Crystal; System; Functional; Remark; Result
amorphous In-Ga-Zn oxide (In:Ga:Zn = 3:2:1); "In atom (bonded to 5 O and 1 H; to 6 O without the defect; 2.12 Å from the defect) at an O vacancy holding one H (charge +1; as H on metal; the missing O was bonded to 3 In and 1 Ga; nearest metals In at 1.9 Å, In at 2.2 Å, In at 2.6 Å, Ga at 2.7 Å and In at 3.8 Å)"; LAK on r²SCAN geometries; "such values missed their lab check, which had only other elements; a learned potential made the glass; the sign means little, as η is near 1"; ¹¹⁵In nuclear quadrupole coupling constant (C_Q) -155 MHz
low-density amorphous InGaZnO4 (4.75 g/cm³); "In atom (bonded to 5 O; to 4 O without the defect; 3.80 Å from the defect) at an O vacancy (charge +2; the missing O was bonded to 3 In; nearest metals In at 2.2 Å, In at 2.3 Å, In at 2.6 Å, Ga at 3.3 Å and Zn at 3.7 Å)"; HSE06 on r²SCAN geometries; "such values missed their lab check, which had only other elements; a learned potential made the glass; includes a lasting rearrangement of the glass"; ¹¹⁵In nuclear quadrupole coupling constant (C_Q) 170 MHz
amorphous In-Ga-Zn-O (In:Ga:Zn = 2:1:1); "In atom (bonded to 6 O; 3.84 Å from the defect) at an O vacancy holding one H (charge -1; as H on metal; the missing O was bonded to 1 In, 1 Ga and 1 Zn; nearest metals Zn at 1.9 Å, In at 2.2 Å, Ga at 2.4 Å, Ga at 3.0 Å and Ga at 3.4 Å)"; r2SCAN; "such values missed their lab check, which had only other elements; a learned potential made the glass; metals trap two of the electrons, and in HSE06 such forms are almost never as stable as charge +1; includes a lasting rearrangement of the glass"; "¹¹⁵In nuclear quadrupole coupling constant (C_Q) -253 MHz; quadrupolar asymmetry parameter ηQ 0.40"
amorphous In-Ga-Zn-O (In:Ga:Zn = 4:2:3); In atom (bonded to 5 O at 2.05 to 2.19 Å), defect-free, quenched sample 6; HSE06 on r²SCAN geometries; "such values missed their lab check, which had only other elements; a learned potential made the glass"; ¹¹⁵In nuclear quadrupole coupling constant (C_Q) 242 MHz